ZrNb2O (space group P4/nmm), spin-orbit: if heavy / linear response in r2SCAN / r2SCAN e-ph coupling parameter λ (incl. SOC correction, if any): 1.18
AsS2 (space group P-3m1), spin-orbit: if heavy / linear response in r2SCAN / r2SCAN e-ph coupling parameter λ (incl. SOC correction, if any): 0.83
barium niobium oxide (BaNb₃O₆) (space group P6̄2m), spin-orbit: if heavy / linear response in r2SCAN / r2SCAN e-ph coupling parameter λ (incl. SOC correction, if any): 0.26
Mg2Ti6Zn (space group I4/mmm), spin-orbit: if heavy / linear response in r2SCAN / r2SCAN e-ph coupling parameter λ (incl. SOC correction, if any): 0.61